Compound & Method & Remark & Segregation energy of the defect from the CoSi2 lattice interior (negative = trapped at the boundary) [eV] \\
\hline
diffusion of the Si vacancy along the Σ5 (310)[001] symmetric tilt grain boundary in fluorite CoSi2 & GGA-PBEsol & not checked against measurements & -1.57 \\